Simulation summary

We ran r2SCAN+rVV10 on the Ru(0001)/trigonal La2O3(0001) interface and found that its shortest interatomic distance across the interface is 2.14 Å and its interface dipole potential step ΔV is 1.84 eV.